When Br2ClCsSc in P4/mmm, tetragonal is calculated with PBEsol (remark: doubtful: the cell and its end members may not have kept one structure), the energy of mixing from CsScBr3 and CsScCl3 in the Pm-3m structure is 4.391 meV/atom.